First-principles data

r²SCAN ΔSCF gives a Ga atom (with a share of the trapped electrons; neighbours O at 1.87, 1.89 and 1.93 Å; nearest metal In at 2.67 Å; 3.57 Å from the defect) at interstitial H (charge -1; as a hydroxyl; nearest metals Ga at 2.4 Å, In at 2.5 Å, Zn at 2.6 Å, In at 2.6 Å and Ga at 3.5 Å) in a-InGaZnO4 (cooling rate 3 K/ps) (remark: not checked against measurements; a learned potential made the glass; metals trap two of the electrons, and in HSE06 such forms are almost never as stable as charge +1; includes a lasting rearrangement of the glass; without the cell's charged background, about 0.2 eV higher per unit of positive charge) a Ga 2p core-level binding energy shift relative to the Ga average in the defect-free film of -0.27 eV.